First-principles data

Si–O bond cleavage in SiF3-OSiH3 (a cluster model of SiO2) by HF in aqueous solution, 6 further explicit waters, etchant at 1 mol/L, associative path
functional: LC-ωPBE-D3(BJ)/SMD//B3LYP-D4
remark: this method missed its lab check; rough, as its top isn't a saddle
maximum Gibbs energy rise from the reactants or any minimum to a later transition state at 25 °C: 34.1 kJ/mol
log10(k_Eyring/s⁻¹) per bond at 25 °C with 1 mol/L etchant: 6.8

the aqueous cleavage of the Si-Si bond of SiF3-Si(SiH3)(GeH3)2 (a cluster model of SiGe) by water, 3 further explicit waters, in pure water, an alternative to the lowest path found, associative path
functional: PBE0-D3(BJ)/SMD//B3LYP-D4
remark: this method missed its lab check
maximum Gibbs energy rise from the reactants or any minimum to a later transition state at 25 °C: 75.9 kJ/mol

breaking of the Sc-O bond in a cluster model of Sc2O3, ScCl2(H2O)-OSc(OH)2(H2O), on reaction with F⁻ in the aqueous phase, 3 further explicit waters, etchant at 1 mol/L, a path on which the metal first binds the new group
functional: r2SCAN-D4/SMD//B3LYP-D4
remark: this method missed its lab check; another path, with a much lower barrier, may be taken instead; the metal has fewer neighbors than in many solids, so may react far more easily than its film; the metal may hold too few waters; ωB97M-V's barriers on metals are below measured ones; forms with a further bridge, which can be much lower, were left out
maximum Gibbs energy rise from the reactants or any minimum to a later transition state at 25 °C: 41.4 kJ/mol
log10(k_Eyring/s⁻¹) per bond at 25 °C with 1 mol/L etchant: 5.5

the aqueous oxidation of the Si-As bond of SiH2(OH)-AsH2 (a cluster model of arsenic-doped silicon) by ClO⁻, 3 further explicit waters, etchant at 1 mol/L, an alternative to the lowest path found, multistep oxidation
functional: DLPNO-CCSD(T)/CBS//B3LYP-D4 plus ωB97M-V/SMD solvation
remark: this method missed its lab check; only the oxidant's O transfer was searched, and its Cl transfer may be much faster
maximum Gibbs energy rise from the reactants or any minimum to a later transition state at 25 °C: 46.2 kJ/mol

reaction in which Br2 in water oxidizes the germanium–tellurium bond of the GeTe model cluster GeH2(OH)-TeGeH3, 3 further explicit waters, etchant at 1 mol/L, an alternative to the lowest path found, multistep oxidation
functional: ωB97M-V/SMD//B3LYP-D4
remark: this method missed its lab check; rough, as a constrained structure stands in for a saddle
maximum Gibbs energy rise from the reactants or any minimum to a later transition state at 25 °C: 28.0 kJ/mol

cleavage of the Si–O bond in the Ti silicate model cluster Si(OH)3-OTi(OH)3 by aqueous H3PO4, 3 further explicit waters, etchant at 1 mol/L, associative path
functional: ωB97M-V/SMD//B3LYP-D4
remark: this method missed its lab check; the metal has fewer neighbors than in many solids, so may react far more easily than its film; the metal may hold too few waters; forms with a further bridge, which can be much lower, were left out
maximum Gibbs energy rise from the reactants or any minimum to a later transition state at 25 °C: 58.7 kJ/mol
log10(k_Eyring/s⁻¹) per bond at 25 °C with 1 mol/L etchant: 2.5

breaking of the Si-O bond in a cluster model of SiO2, SiF3-OSi(OH)3, on reaction with F⁻ in the aqueous phase, 4 further explicit waters, etchant at 1 mol/L, associative path
functional: ωB97M-V/C-PCM//B3LYP-D4
remark: this method missed its lab check
maximum Gibbs energy rise from the reactants or any minimum to a later transition state at 25 °C: 46.6 kJ/mol
log10(k_Eyring/s⁻¹) per bond at 25 °C with 1 mol/L etchant: 4.6

the aqueous cleavage of the Si-Sb bond of SiH2(OH)-SbH2 (a cluster model of antimony-doped silicon) by water (helped by NH3), 3 further explicit waters, etchant at 1 mol/L, associative path
functional: r2SCAN-D4/SMD//B3LYP-D4
remark: this method missed its lab check
maximum Gibbs energy rise from the reactants or any minimum to a later transition state at 25 °C: 45.5 kJ/mol
log10(k_Eyring/s⁻¹) per bond at 25 °C with 1 mol/L etchant: 4.8

oxidation reaction between H2SO5(aq) and the silicon-carbon bond of Si(OH)2F-CH3 (cluster representation of a low-permittivity organosilicate), 3 further explicit waters, etchant at 1 mol/L, its parts already together, an alternative to the lowest path found, multistep oxidation
functional: LC-ωPBE-D3(BJ)/SMD//B3LYP-D4
remark: this method missed its lab check
maximum Gibbs energy rise from the reactants or any minimum to a later transition state at 25 °C: 167.5 kJ/mol

aqueous-phase silicon–nitrogen bond scission by H2F3⁻ in silicon oxynitride modeled as the Si(OSiH3)2(NH2)-NHSiH3 cluster, 3 further explicit waters, etchant at 1 mol/L, a second alternative to the lowest path found, associative path
functional: ωB97M-V/C-PCM//B3LYP-D4
remark: this method missed its lab check; ωB97M-V's Si-N barriers are far below those from measured etch rates
maximum Gibbs energy rise from the reactants or any minimum to a later transition state at 25 °C: 56.0 kJ/mol

aqueous etch step in which OH⁻ breaks the Si-O bond of the Ti-silicate cluster Si(OH)3-OTi(OH)3, 3 further explicit waters, etchant at 1 mol/L, associative path
functional: PBE0-D3(BJ)/SMD//B3LYP-D4
remark: this method missed its lab check; the metal has fewer neighbors than in many solids, so may react far more easily than its film; the metal may hold too few waters; forms with a further bridge, which can be much lower, were left out
maximum Gibbs energy rise from the reactants or any minimum to a later transition state at 25 °C: 70.5 kJ/mol
log10(k_Eyring/s⁻¹) per bond at 25 °C with 1 mol/L etchant: 0.4

aqueous-phase oxidation of the germanium–silicon bond in GeH(OH)2-SiH3 (a model cluster for SiGe) using H2O2 as the oxidant along with HF, 3 further explicit waters, etchant at 1 mol/L, its parts already together, an alternative to the lowest path found, multistep oxidation
functional: PBE0-D3(BJ)/SMD//B3LYP-D4
remark: this method missed its lab check; ωB97M-V's barriers for Ge and SiGe are far above those from measured etch rates
maximum Gibbs energy rise from the reactants or any minimum to a later transition state at 25 °C: 80.6 kJ/mol

bond-breaking attack by aqueous HF2⁻, with NH4⁺ present, on the Si–O bond of the low-k SiOCH model cluster Si(CH3)2(OH)–OSi(OH)3, 3 further explicit waters, etchant at 1 mol/L, its parts already together, associative path
functional: r2SCAN-D4/SMD//B3LYP-D4
remark: this method missed its lab check
maximum Gibbs energy rise from the reactants or any minimum to a later transition state at 25 °C: 67.4 kJ/mol
log10 k (Eyring, per bond, k in s⁻¹, 25 °C, 1 M preassociated etchant): 1.0

aqueous oxidation of the Si-Sb bond of SiH2(OH)-SbH2 (a cluster model of antimony-doped silicon) by H2O2 with F⁻, 3 further explicit waters, etchant at 1 mol/L, its parts already together, an alternative to the lowest path found, multistep oxidation
functional: r2SCAN-D4/SMD//B3LYP-D4
remark: this method missed its lab check; a structure keeps a stray imaginary mode
maximum Gibbs energy rise from the reactants or any minimum to a later transition state at 25 °C: 46.7 kJ/mol

Si–O bond cleavage in Si(OH)F2-OSiH3 (a cluster model of SiO2) by HF in aqueous solution, 1 further explicit water, etchant at 1 mol/L, associative path
functional: r2SCAN-D4/SMD//B3LYP-D4
remark: this method missed its lab check
maximum Gibbs energy rise from the reactants or any minimum to a later transition state at 25 °C: 41.5 kJ/mol
log10(k_Eyring/s⁻¹) per bond at 25 °C with 1 mol/L etchant: 5.5

Si-Si cleavage by NH2O⁻(aq) in silicon modeled as the SiH3-SiH3 cluster, 3 further explicit waters, etchant at 1 mol/L, associative path
functional: ωB97M-V/SMD//B3LYP-D4
remark: this method missed its lab check
maximum Gibbs energy rise from the reactants or any minimum to a later transition state at 25 °C: 38.7 kJ/mol
log10(k_Eyring/s⁻¹) per bond at 25 °C with 1 mol/L etchant: 6.0
log k2 (Eyring, per bond, k2 in M⁻¹ s⁻¹, 25 °C, infinite dilution): 6.0

Si-Si cleavage by HF2⁻(aq) in silicon modeled as the SiF3-SiF3 cluster, 3 further explicit waters, etchant at 1 mol/L, associative path
functional: LC-ωPBE-D3(BJ)/SMD//B3LYP-D4
remark: this method missed its lab check
maximum Gibbs energy rise from the reactants or any minimum to a later transition state at 25 °C: 57.5 kJ/mol
log10(k_Eyring/s⁻¹) per bond at 25 °C with 1 mol/L etchant: 2.7

Ge-O bond breaking in the cluster Ge(GeH3)2(OH)-OGeH3, modelling the native oxide of germanium, by HF in aqueous solution, 3 further explicit waters, etchant at 1 mol/L, an alternative to the lowest path found, associative path
functional: r2SCAN-D4/SMD//B3LYP-D4
remark: this method missed its lab check
maximum Gibbs energy rise from the reactants or any minimum to a later transition state at 25 °C: 48.4 kJ/mol

reaction Si(OH)2F-OH + H3PO4 + H3O⁺ (Si–O cleavage, aq), 3 further explicit waters, etchant at 1 mol/L, its parts already together, associative path
functional: PBE0-D3(BJ)/SMD//B3LYP-D4
remark: this method missed its lab check
maximum Gibbs energy rise from the reactants or any minimum to a later transition state at 25 °C: 48.7 kJ/mol
log10 k (Eyring, per bond, k in s⁻¹, 25 °C, 1 M preassociated etchant): 4.3

the aqueous cleavage of the Si-Ge bond of SiH2(GeH3)-GeH3 (a cluster model of SiGe) by OH⁻, no further explicit waters, etchant at 1 mol/L, an alternative to the lowest path found, direct path with no adduct
functional: LC-ωPBE-D3(BJ)/SMD//B3LYP-D4
remark: this method missed its lab check; with so few waters the barrier may be far off; ωB97M-V's barriers for Ge and SiGe are far above those from measured etch rates
maximum Gibbs energy rise from the reactants or any minimum to a later transition state at 25 °C: 38.4 kJ/mol

NH4⁺-assisted Si–O cleavage by aqueous HF2⁻ in the Si(OSiH3)2(OH)-OH model of SiO2, 3 further explicit waters, etchant at 1 mol/L, its parts already together, associative path
functional: ωB97M-V/SMD//B3LYP-D4
remark: this method missed its lab check
maximum Gibbs energy rise from the reactants or any minimum to a later transition state at 25 °C: 58.2 kJ/mol
log10 k (Eyring, per bond, k in s⁻¹, 25 °C, 1 M preassociated etchant): 2.6

the aqueous cleavage of the Si-O bond of Si(OH)2F-OSiH3 (a cluster model of SiO2) by water, 2 further explicit waters, in pure water, associative path
functional: PBE0-D3(BJ)/SMD//B3LYP-D4
remark: this method missed its lab check
maximum Gibbs energy rise from the reactants or any minimum to a later transition state at 25 °C: 58.3 kJ/mol
base-10 logarithm of the per-bond Eyring rate (s⁻¹) in neat water at 25 °C: 2.6

Al-P hydrolysis step in acidic wet etching of AlP (modeled by the Al(OH)2(H2O)-PH2 cluster) with aqueous H3O⁺, 3 further explicit waters, etchant at 1 mol/L, hydrolysis
functional: r2SCAN-D4/SMD//B3LYP-D4
remark: this method missed its lab check; the metal has fewer neighbors than in many solids, so may react far more easily than its film; the metal may hold too few waters; ωB97M-V's barriers on metals are below measured ones
maximum Gibbs energy rise from the reactants or any minimum to a later transition state at 25 °C: 28.2 kJ/mol
log10(k_Eyring/s⁻¹) per bond at 25 °C with 1 mol/L etchant: 7.8

Ta-O bond cleavage of cluster TaO(OH)2-OTaO(OH)2 (modelling Ta2O5) by aqueous oxalic acid, 3 further explicit waters, etchant at 1 mol/L, a path on which the metal first binds the new group
functional: PBE0-D3(BJ)/SMD//B3LYP-D4
remark: this method missed its lab check; the metal has fewer neighbors than in many solids, so may react far more easily than its film; the metal may hold too few waters; ωB97M-V's barriers on metals are below measured ones; forms with a further bridge, which can be much lower, were left out
maximum Gibbs energy rise from the reactants or any minimum to a later transition state at 25 °C: 58.5 kJ/mol
log10(k_Eyring/s⁻¹) per bond at 25 °C with 1 mol/L etchant: 2.6